Computed values

DFT-r2SCAN run on monoclinic Hg3Se2Te (0 1 0) surface (#9), 6.7 Å film finished: IP = 5.35 eV
r2SCAN+rVV10 run on alpha-ReCsO4 (0 0 1) surface (#141), 14.7 Å film finished: IP = 7.69 eV
DFT (LDA) run on monoclinic HgC4N2H4Br2 (1 0 0) surface (#12), 11.9 Å film finished: IP = 5.95 eV
DFT-PBEsol run on tetragonal SnCdRb2Te4 (1 0 0) surface (#121), 13.1 Å film finished: IP = 5.27 eV
DFT-r2SCAN run on orthorhombic TaBa2RbO5 (1 0 0) surface (#71), 6.1 Å film finished: IP = 3.54 eV
WC run on monoclinic In2CaSr2As4 (0 1 0) surface (#12), 8.5 Å film finished: IP = 3.43 eV
DFT-HSE06 run on orthorhombic ordered Ge0.25Si0.75 (0 0 1) surface (#59), 16.4 Å film, hydrogen-capped finished: IP = 5.12 eV
DFT-r2SCAN run on rhombohedral CaSrNI (11-20) surface (#166), 7.7 Å film finished: IP = 3.41 eV
DFT-PBEsol run on In3GaSe3S, neutral Se-on-S antisite in a sheet, 32-atom cell (remark: doubtful) finished: IP = 6.05 eV
DFT-HSE06 run on orthorhombic Zn3S2Te (0 1 0) surface (#44), 11.9 Å film finished: IP = 5.58 eV
DFT (LDA) run on orthorhombic InSc2N3 (0 0 1) surface (#63), 6.8 Å film finished: IP = 4.54 eV
DFT (LDA) run on monoclinic AlGa3As2Sb2 (0 1 0) surface (#8), 10.5 Å film finished: IP = 4.86 eV